At the ωB97X-D3(BJ) level, the reactant complex of the gas-phase reaction CH3C(O)OH + Si(OH)3(Si(OH)3) → SiH(OH)3 + Si(OH)3(OC(O)(CH3)) (singlet; second reactant: a molecular model of an oxygen vacancy, which is an Si-Si bond; surface modeled: silica) shows a H–O separation for the bond that undergoes scission in the reaction of 0.99 Å, a MBO(H–O) for the bond broken during the reaction of 0.91, an interatomic distance for the Si–Si bond that undergoes cleavage of 2.33 Å, a Mayer index for the Si–Si bond that undergoes scission of 0.88, a d(H–Si) for the bond formed by the reaction of 2.88 Å and a Mayer bond order of the new H–Si bond made by the reaction of 0.00.
According to PBE0-D3(BJ)//ωB97X-D3(BJ), the gas-phase ion-pair formation e⁻ + SiMe(NH2) → SiMe⁺ + NH2⁻ + e⁻ (remark: not checked against measurements) has an E_th (thermochemical, 0 K) of 10.94 eV.
At the ωB97M-V//ωB97X-D3(BJ) level, the gas-phase dissociative electron attachment e⁻ + Zn(CH2SiMe3)Cl → Zn(CH2SiMe3) + Cl⁻ (remark: not checked against measurements) shows an E_th (thermochemical, 0 K) of 1.10 eV.
At the PBE0-D3(BJ)//ωB97X-D3(BJ) level, the gas-phase dissociative ionization e⁻ + SeMe(NCO) → SeMe⁺ + NCO + 2 e⁻ (remark: not checked against measurements) shows an E_th (thermochemical, 0 K) of 11.44 eV.
According to transition-state theory with Eckart tunneling on CCSD(T)//ωB97X-D3(BJ), the bimolecular gas-phase abstraction step H + BBr3 → BBr2 + HBr (remark: this method's rates of abstraction were about tenfold off measurements; its basis overbinds saddles with such heavy atoms, so the barrier is probably too low) has a log10 k at 100 °C (high-pressure limit, k in cm³ molecule⁻¹ s⁻¹) of -20.8, a log10 k at 200 °C (high-pressure limit, k in cm³ molecule⁻¹ s⁻¹) of -18.6, a log10 k at 300 °C (high-pressure limit, k in cm³ molecule⁻¹ s⁻¹) of -17.1 and a log10 k at 400 °C (high-pressure limit, k in cm³ molecule⁻¹ s⁻¹) of -16.0.
According to ωB97X-D3(BJ), gaseous Ru(CH2CHCHCH2)(SiH2Cl)Cl(CO)2 has a μ of 5.03 D.
According to one-shot HSE06 on r2SCAN+rVV10 orbitals and geometries, a free-standing (110) film of 4 cation layers cut from rutile (P42/mnm) TiO2 (2×1 cell, with 2 HF taken up on each face per 38 Å² cell) (remark: not checked against measurements; these methods wrongly put other TiO2 phases below rutile) has an excess energy over bulk rutile (space group P42/mnm) and isolated HF at 0 K of -133.8 meV per cation.
At the rev-vdW-DF2 level, the loss of one H atom from adsorbed CH3 to the Mo(110) surface, leaving CH2* and H* (remark: this method missed its lab check) shows an E_a from the adsorbed reactant of 0.65 eV.